Simulation summary

Calculations on D022 vanadium trialuminide (tetragonal D0_22-ordered, space group I4/mmm (No. 139)) with PBEsol + Boltzmann transport (remark: the same calculation in r2SCAN missed its lab check) yield a phonon-limited electron mean free path at 295 K along the a axis, calculated as ρλ divided by the phonon-limited resistivity of 22.6 nm, a λc at 295 K, electron mean free path from (ρλ)_c/ρph,c of 20.6 nm, a λe along a (current-weighted, T = 295 K) of 30.3 nm and an electron mean free path along [001], weighted by contribution to the current, at 295 K of 31.3 nm.
Calculations on FeB-type hafnium monosilicide with r2SCAN + spin-orbit coupling + Boltzmann transport (remark: the same calculation in r2SCAN missed its lab check) yield a phonon-limited electron mean free path at 295 K along the a axis, calculated as ρλ divided by the phonon-limited resistivity of 16.4 nm, an electron mean free path λ along b at 295 K, from the ρλ product and the phonon-limited resistivity of 16.3 nm, a λc at 295 K, electron mean free path from (ρλ)_c/ρph,c of 16.9 nm, a λe along a (current-weighted, T = 295 K) of 17.5 nm, a current-weighted electron MFP along b at 295 K of 17.5 nm and an electron mean free path along [001], weighted by contribution to the current, at 295 K of 18.0 nm.
Calculations on CaRh2Ge2 (I4/mmm) with r2SCAN + Boltzmann transport (remark: this method missed its lab check) yield a phonon-limited electron mean free path at 295 K along the a axis, calculated as ρλ divided by the phonon-limited resistivity of 12.9 nm, a λc at 295 K, electron mean free path from (ρλ)_c/ρph,c of 16.3 nm, a λe along a (current-weighted, T = 295 K) of 13.9 nm and an electron mean free path along [001], weighted by contribution to the current, at 295 K of 16.6 nm.
Calculations on BaAg5 (P6/mmm) with r2SCAN + Boltzmann transport (remark: this method missed its lab check) yield a phonon-limited electron mean free path at 295 K along the a axis, calculated as ρλ divided by the phonon-limited resistivity of 5.48 nm, a λc at 295 K, electron mean free path from (ρλ)_c/ρph,c of 7.16 nm, a λe along a (current-weighted, T = 295 K) of 6.90 nm and an electron mean free path along [001], weighted by contribution to the current, at 295 K of 7.90 nm.